Computed values

Compound; Case; Method; Remark; Result
m-HfO2; As_O, O_3c site, defect charge -1, off-site relaxation of As; DFT-r2SCAN; -; "smallest eigenvalue of the on-site force-constant matrix of As 10.1 eV/Å²; middle eigenvalue of the on-site force-constant matrix of As 12.3 eV/Å²; on-site spring constant k_max of arsenic in the direction of greatest stiffness 32.7 eV/Å²"
N(CH3)2 surface species on ScSi(010) with Sc and Si in the topmost layer (axis lengths c < a < b); -; RPBE//rev-vdW-DF2; the same calculation in rev-vdW-DF2 missed its lab check; formation energy (gas-phase references: CH4, NH3, H2) 1.65 eV
amorphous mixed oxide of indium, gallium and zinc in the atomic proportions 3:1:2; "H atom (neighbours Zn at 1.68 Å (which has 3 O), Zn at 1.79 Å (4 O); nearest O at 2.58 and 2.59 Å) at interstitial H (charge 0; as H on metal; nearest metals Zn at 1.7 Å, Zn at 1.8 Å, Zn at 3.0 Å, In at 3.6 Å and In at 3.7 Å)"; HSE06 on r2SCAN geometries; "a learned potential made the glass; the structure isn't a minimum in HSE06; this form is never the stable one in HSE06"; s-like net spin within the atom's PAW radius 0.117 electrons
Cu(acac)2 adsorbed on Al-terminated θ-CuAl2(001) precovered with 2.7 CH3CH(CH2)CH3 per nm²; 1.83 nm² cell, acac: acetylacetonate; rev-vdW-DF2; "the surface itself rearranges; it may split as it lands; the search may have missed a lower arrangement of the layer"; "total net Bader charge summed over the adsorbate atoms -3.50 e; ΔWF on adsorption -0.45 eV; highest harmonic vibrational frequency of the adsorbate 3083 cm^-1"
gaseous Co(CO)(NO)(N2); name: carbonyl(dinitrogen)(nitrosyl)cobalt; ωB97X-D3(BJ); -; "ZPE correction 0.616 eV; lowest harmonic vibrational frequency 58 cm^-1; ω_max (harmonic) 2439 cm^-1"
NH3(ads) on a-SiO2, Si-CH3 site density 4.1 /nm²; undissociated, 0.69 molecules/nm²; r2SCAN+rVV10; "not checked against measurements; one small patch, and a learned potential made the glass"; ΔE_ads (negative means binding) -0.37 eV
first transition state (TS1) along the pathway by which HCl breaks the Sc–N bond of Sc(OH)2(H2O)-NHSc(OH)2(H2O) (a cluster representing ScN) in water; "3 further explicit waters, etchant at 1 mol/L, its parts already together, a path on which the metal first binds the new group; at this point: Sc-Cl forms"; ωB97M-V/SMD//B3LYP-D4; -; "Sc-N WBO (bond to leaving group) 0.48; q_IAO(central Sc) 1.40 e; leaving N atom charge (IAO) -1.01 e; Wiberg bond index of the forming Sc–Cl bond 0.14"
reaction of H3PO4(aq) with the low-k SiOCH model cluster Si(CH3)2(OH)-OSi(OH)3 that cleaves the Si–O bond; with 3 extra water molecules treated explicitly, 1 mol L⁻¹ etchant, direct pathway involving no adduct; LC-ωPBE-D3(BJ)/SMD//B3LYP-D4; "this method missed its lab check; the change with temperature is unreliable"; "log10 of the per-bond transition state theory rate in s⁻¹ at 80 °C in 1 M etchant -2.8; log10 of the per-bond transition state theory rate in s⁻¹ at 160 °C in 1 M etchant -1.8"